Calculated properties

Formula & Space group & Case & Theory & Remark & Substitution energy [eV] \\
\hline
trirutile-type Bi$_{2}$MgO$_{6}$ & - & $\mathrm{F_{O}}$ (site 1 of 2), substituted fraction x = 1/24 & HSE06 hybrid DFT & doubtful: it includes the strain energy of another functional's geometry & -1.79 \\
ZnPdBaSb$_{2}$ & Cmme, orthorhombic & $\mathrm{Bi_{Sb}}$ (4-fold site), substituted fraction x = 1/12 & HSE06 hybrid DFT & - & 0.31 \\
W$_{2}$Ba$_{3}$O$_{9}$ & R$\bar{3}$c, rhombohedral & $\mathrm{Rb_{Ba}}$, substituted fraction x = 1/6 & WC & doubtful: it includes the strain energy of another functional's geometry & 5.01 \\
ilmenite cadmium metastannate & R$\bar{3}$, rhombohedral & $\mathrm{Ca_{Sn}}$, substituted fraction x = 1/8 & optB86b-vdW & doubtful: it includes the strain energy of another functional's geometry & 1.24 \\
SnAg$_{2}$BeSe$_{4}$ & I$\bar{4}$2m, tetragonal & $\mathrm{Cu_{Be}}$, substituted fraction x = 1/4 & vdW-DF3-opt2 & doubtful: it includes the strain energy of another functional's geometry & 1.17 \\
B1 indium monoselenide & - & $\mathrm{Na_{In}}$, substituted fraction x = 1/16 & DFT (PBEsol) & - & -1.36 \\
Ti$_{4}$LaCa$_{3}$O$_{12}$ & Pm, monoclinic & $\mathrm{Sc_{Ti}}$ (site 2 of 2), substituted fraction x = 1/8 & WC & doubtful: it includes the strain energy of another functional's geometry & -0.90 \\
AlGa$_{6}$La & P4/mmm, tetragonal & $\mathrm{Tl_{Al}}$, substituted fraction x = 1/4 & r2SCAN+rVV10 & - & 1.12 \\